{"compound": "tetragonal AgCu2", "space_group": "I4/mmm, No. 139", "system": "(110)-oriented surface, 3.8 Å thick film", "method": "r²SCAN", "remark": "doubtful", "electron work function [eV]": 4.5}
{"compound": "tetragonal V3W5", "space_group": "P4/mmm, No. 123", "system": "(110)-oriented surface, 4.4 Å thick film", "method": "HSE", "electron work function [eV]": 4.8}
{"compound": "tetragonal PtNi5", "space_group": "P4/mmm, No. 123", "system": "(101)-oriented surface, 12.5 Å thick film", "method": "DFT-LDA", "electron work function [eV]": 4.7}
{"compound": "ScHfNi", "space_group": "Pnma", "system": "(001) surface, 11.4 Å film", "method": "GGA-PBEsol", "electron work function [eV]": 3.2}
{"compound": "Zr2PdNi2", "system": "film, in (100) orientation,, roughly 10 angstroms thick, using the ordered phase's crystallographic axes, outermost nickel atoms replaced by iron", "method": "HSE", "remark": "doubtful", "electron work function [eV]": 3.6}
{"compound": "BaSrCu2Si2", "system": "film, in (11-20) orientation,, ca. 8 Å thick", "method": "HSEsol+SOC", "remark": "doubtful: this k-mesh is coarse for a metal", "electron work function [eV]": 3.2}
{"compound": "tetragonal FeCo5", "space_group": "P4/mmm, No. 123", "system": "(101)-oriented surface, 14.3 Å thick film", "method": "r²SCAN", "electron work function [eV]": 4.6}
{"compound": "tetragonal Co2PdNi", "space_group": "I-4m2, No. 119", "system": "(100)-oriented surface, 7.3 Å thick film", "method": "HSE", "remark": "doubtful: the cells may be in different spin or electronic states, so their differences needn't come from the stated change", "electron work function [eV]": 4.3}
{"compound": "hexagonal SrAs", "space_group": "P-6m2, No. 187", "system": "(11-20)-oriented surface, 14.4 Å thick film", "method": "GGA-PBEsol", "electron work function [eV]": 2.6}
{"compound": "tetragonal ScGe", "space_group": "I41/amd, No. 141", "system": "(001)-oriented surface, 10.0 Å thick film", "method": "r²SCAN", "electron work function [eV]": 2.8}
{"compound": "TaSn", "system": "film, in (001) orientation,, approx. thickness 11 Å, Ga instead of the outermost Sn", "method": "GGA-PBEsol", "electron work function [eV]": 4.2}
{"compound": "tetragonal YPd2Sn2", "space_group": "P4/nmm, No. 129", "system": "(100)-oriented surface, 6.6 Å thick film", "method": "GGA-PBEsol", "electron work function [eV]": 4.1}
{"compound": "HfTa2Nb2", "system": "film, in (0001) orientation,, roughly 10 angstroms thick, using the ordered phase's crystallographic axes, outermost tantalum atoms replaced by titanium", "method": "rev-vdW-DF2", "electron work function [eV]": 3.8}
{"compound": "tetragonal BaSrCa2Sb2O", "space_group": "I4mm, No. 107", "system": "(100)-oriented surface, 12.0 Å thick film", "method": "MS0", "electron work function [eV]": 2.9}
{"compound": "cubic Al", "space_group": "P4132, No. 213", "system": "(001)-oriented surface, 10.4 Å thick film", "measured": "Al (fcc, Fm-3m): work function = 4.41 eV ((001) face)", "method": "GGA-PBEsol", "electron work function [eV]": 4.1}
{"compound": "monoclinic NiTa2Se6", "space_group": "C2/m, No. 12", "system": "nanosheet, 1L", "method": "rVV10", "electron work function [eV]": 5.3}
{"compound": "TaPt2", "system": "(001) film, about 10 Å thick, with Pd for the outermost Pt", "method": "r²SCAN", "electron work function [eV]": 4.8}
{"compound": "BaPt2Zn4", "system": "film, in (100) orientation,, thickness: approx. 8 Å, indexing: ordered cell", "method": "HSE", "electron work function [eV]": 3.8}
{"compound": "trigonal Ca2Ag6Zn", "space_group": "P-3m1, No. 164", "system": "(10-10)-oriented surface, 10.1 Å thick film", "method": "MGGAC", "electron work function [eV]": 3.3}
{"compound": "orthorhombic MgYAl4", "space_group": "Immm, No. 71", "system": "(100)-oriented surface, 8.9 Å thick film", "method": "GGA-PBEsol", "electron work function [eV]": 4.1}
{"compound": "monoclinic Au3Sn2Ge2", "space_group": "C2/m, No. 12", "system": "(001)-oriented surface, 12.5 Å thick film", "method": "GGA-PBEsol", "electron work function [eV]": 4.6}
{"compound": "tetragonal Mg2HfGa5", "space_group": "I4/mmm, No. 139", "system": "(100)-oriented surface, 6.0 Å thick film", "method": "GGA-PBEsol", "electron work function [eV]": 4.0}
{"compound": "orthorhombic BaAu", "space_group": "Pnma, No. 62", "system": "(100)-oriented surface, 12.4 Å thick film", "method": "r²SCAN", "electron work function [eV]": 2.0}
{"compound": "tetragonal RhAg2Zn5", "space_group": "I4/mmm, No. 139", "system": "(100)-oriented surface, 9.8 Å thick film", "method": "DFT-LDA", "electron work function [eV]": 4.4}